{"compound": "InAs (F-43m) with a substitutional cadmium concentration of 1.1×10²¹ cm⁻³ (6.25% of the indium sublattice)", "system": "periodic array of neutral dopants, at the undoped r2SCAN+rVV10 lattice, site symmetry -43m", "method": "r2SCAN meta-GGA", "remark": "not checked against measurements", "average Cd nearest-neighbor distance [angstrom]": 2.622, "magnitude of the Cd off-centring from the lattice site [angstrom]": 0.00, "mean NN distance d_NN of the replaced atom (undoped host) [angstrom]": 2.634}